{"compound": "sapphire (Al₂O₃)", "system": "missing aluminum atom, charge +2, spin 3/2, about C1 symmetry, nucleus: Al with 6 O at 1.82 to 1.99 Å, 1.94 Å from the atom with the most spin", "method": "DFT-HSE06", "remark": "a lower, rearranged state exists; the state is in doubt", "aluminum-27 nuclear quadrupole coupling eQV_zz/h [MHz]": 3.29, "nuclear quadrupole coupling asymmetry η": 0.67, "atomic spin population (Voronoi partitioning) [electrons]": -0.007, "spin-up minus spin-down s occupation in the atom's PAW sphere [electrons]": -0.003, "N_p↑ − N_p↓ in the atom's PAW sphere [electrons]": -0.004, "integrated d spin density inside the atomic PAW sphere [electrons]": -0.001}
{"compound": "substrate-free ZrO₂ film with a thickness of 8 cation layers, cut parallel to the (011) plane of the polar Pca21 crystal", "system": "polar c axis, 1 O²⁻ moved from the negative face to the positive face per 1×2 surface supercell of 76 Å²", "method": "r2SCAN+rVV10", "remark": "the same calculation in HSE06 missed its lab check; the k-mesh can miss a band edge", "bulk-referenced IP on the positive side of the polarization [eV]": 6.28, "IP (bulk VBM, P⁻ surface) [eV]": 6.51}
{"compound": "MoNCl* + H* → MoN* + HCl* on the Mo/N-terminated β-Mo₂N(001) surface", "method": "RPBE//rev-vdW-DF2", "remark": "probably too high; only an estimate, as no saddle converged", "E_TS − E_IS, with the reactants adsorbed separately as the initial state [eV]": 4.51}
{"compound": "InGaZnO₄ (amorphous, low density, 5.24 g/cm³)", "system": "Ga atom (bonded to 4 O; 2.67 Å from the defect) at interstitial H (charge -1; as a hydroxyl; nearest metals Ga at 2.3 Å, Zn at 2.6 Å, Ga at 2.7 Å, Ga at 3.0 Å and In at 3.6 Å)", "method": "DFT-r2SCAN", "remark": "not checked against measurements; a learned potential made the glass; metals trap two of the electrons, and in HSE06 such forms are almost never as stable as charge +1; without the cell's charged background, about 0.2 eV higher per unit of positive charge; with the core hole its sign may differ", "initial-state gallium 1s core-electron binding energy minus its mean value in the film without defects [eV]": 0.03, "initial-state chemical shift of the Ga 1s XPS binding energy from the same atom's defect-free value [eV]": -0.10}
{"compound": "interstitial H in the Cu(111) subsurface", "system": "15.8 H/nm² adlayer (8 per cell), weakest-bound atom placed in its most stable position at most 2.15 Å beneath the surface, all others adsorbed", "method": "RPBE on rescaled rev-vdW-DF2 geometries", "remark": "the same calculation in rev-vdW-DF2 missed its lab check on pure metals; metastable, as a structure with another adatom moved lies lower", "energy relative to adsorbed H [eV]": 0.34}
{"compound": "reaction Ti(CH3CH(CH3)O)(NH)* → Ti(CH3CH(CH3)O)* + NH* on N/Ti-terminated TiN(100)", "method": "rev-vdW-DF2", "remark": "this method missed its lab check", "activation energy (E_a) relative to the adsorbed reactant state [eV]": 2.85}
{"compound": "decomposition step of surface-bound cyclic C(CH₂CH₃)CH₂CH₂CH₂CHCH to cyclic C(CH₂CH₃)CH₂CH₂CHCHCH plus adsorbed H on Ru(10-11)", "method": "harmonic transition-state theory on optB88-vdW//rev-vdW-DF2", "remark": "the same calculation in rev-vdW-DF2 missed its lab check on barriers", "base-10 logarithm of the forward reaction rate constant in s⁻¹ at 200 °C": 12.4, "base-10 logarithm of the forward reaction rate constant in s⁻¹ at 300 °C": 12.5, "base-10 logarithm of the forward reaction rate constant in s⁻¹ at 400 °C": 12.6, "log10 of the backward rate constant in site⁻¹ s⁻¹ at 300 °C and unit coverages": 6.9}
{"compound": "wurtzite GaN", "system": "nitrogen interstitial, μ_tot(q = +1) = 2 μB, μ_tot(q = 0) = 1 μB", "method": "HISS", "remark": "such barriers missed their lab check, and real ones can be far lower", "classical e⁻ capture barrier (CCD curve crossing, q_initial = +1) [eV]": 0.21, "Marcus activation energy for electron capture by the defect in charge state +1 [eV]": 0.12, "classical hole capture barrier at charge 0 from the configuration coordinate diagram [eV]": 0.43, "Marcus barrier for valence-band hole capture by the 0 charge state [eV]": 0.49}
{"compound": "OH-terminated a-SiO₂, 4.1 OH/nm²", "system": "etch step (*O)SiF3 + HCl(g) → *OH + SiClF3(g) (HCl breaking the last Si-O back bond; once the site has reacted with 2 HF), 1.45 nm² cell, Si site starting with 1.56, 1.57 and 1.57 Å bonds to F and one 1.60 Å bond to O", "method": "r2SCAN+rVV10", "remark": "one patch of a glass that a learned potential made; one site of one small amorphous model; the surface is metastable, as it has a lower form", "ZPE(TS) − ZPE(adsorbed state) [eV]": 0.01, "ZPE(TS) − ZPE(separated reactants) [eV]": 0.06, "ZPE contribution to the adsorption energy of the unreacted adsorbed state [eV]": 0.05, "zero-point vibrational energy correction to the overall reaction energy, separated reactants to separated products [eV]": 0.11}
{"compound": "4H-SiC:Bi (P63mc, [Bi] = 1.3×10²¹ cm⁻³, 2.78% of Si sites)", "system": "neutral impurity under periodic boundary conditions, cubic-like (k) site surrounded by 4 C, site-symmetry group 3m, cell held at the undoped r2SCAN lattice, without spin-orbit coupling", "method": "DFT-r2SCAN", "remark": "not checked against measurements; another form is close in energy, and other methods may prefer it; its carriers are neither clearly free nor bound", "energy shift of the top of the valence band on doping, with the cores of the host atoms lined up [eV]": -0.023, "spectral weight P_Km(k) of the valence band edge state [%]": 95, "Bi contribution to the valence band maximum [%]": 1.8, "doping-induced conduction band edge shift (aligned at the host cores) [eV]": -0.146, "spectral weight retained by the conduction band edge [%]": 90, "Bi character at the bottom of the conduction band [%]": 15}
{"compound": "Sn at the Σ5 (210)[001] symmetric tilt grain boundary in fcc Ir", "system": "1.21 at/nm² of solute", "method": "DFT-PBEsol", "remark": "the same calculation in r2SCAN missed its lab check", "lowest segregation energy E_seg,min with respect to the most stable solute site in bulk Ir (negative if bound) [eV]": -1.10}
{"compound": "interstitial H near the a-Al₂O₃/a-SiO₂ interface", "system": "depth of 1.5 Å in amorphous SiO₂ from interface 2, 1 O neighbor(s) in charge state +1, 1 Al neighbor(s) in charge state -1", "method": "DFT-HSE06", "remark": "one site in one model; this method missed its lab check", "isotropic part of the 1H hyperfine tensor at the atom with the largest spin, charge state 0 [MHz]": 1321.4}
{"compound": "clean Mo(110)", "system": "reaction MoO2Cl2 → MoOCl2* + O* at a full inhibitor layer of aniline (bound by aniline → C6H6N* + ½ H2; 2.6 per nm²), 1.54 nm² surface unit cell, gas-phase pressure of 10 Pa", "method": "transition-state theory on r2SCAN+rVV10", "remark": "not checked against measurements; the adsorbed precursor is ionized, so this holds only at about one per cell; the inhibitors move aside, over an unknown barrier; the product can fall back, so it assumes a further step that takes 1 s; with estimated vibrations", "log₁₀ of the net reaction rate per surface site (s⁻¹) at 250 °C, side reactions ignored": -3.3, "log₁₀ of the net reaction rate per surface site (s⁻¹) at 400 °C, side reactions ignored": -5.8, "log₁₀ of the net reaction rate per surface site (s⁻¹) at 550 °C, side reactions ignored": -7.3}
{"compound": "surface-bound BH on the (211) facet of rhodium", "system": "A = 1.07 nm²", "method": "RPBE//rev-vdW-DF2", "remark": "the surface itself rearranges", "mean reaction energy per adsorbate for forming the adlayer from BH₃(g) and H₂(g), at 23.4 nm⁻² [eV]": -1.17}
{"compound": "reaction CpH* → (Cp)* + H* on Si-terminated IrSi(011) (axes b < a < c)", "method": "harmonic transition-state theory on RPBE//rev-vdW-DF2", "base-10 logarithm of the forward reaction rate constant in s⁻¹ at 200 °C": 3.6, "base-10 logarithm of the forward reaction rate constant in s⁻¹ at 300 °C": 5.3, "base-10 logarithm of the forward reaction rate constant in s⁻¹ at 400 °C": 6.6, "log10 of the backward rate constant in site⁻¹ s⁻¹ at 300 °C and unit coverages": 6.7, "log10 of the reaction probability per gas-surface collision at 300 °C": -7.9}
{"compound": "gas-phase ligand exchange between SiF₄ and Al(CH₃)₃ to form SiF₃CH₃ and Al(CH₃)₂F", "method": "ωB97X-D3(BJ)", "298 K reaction entropy at 1 bar [J/(mol K)]": 18.6, "ΣZPE(products) − ΣZPE(reactants) [kJ/mol]": 3.1}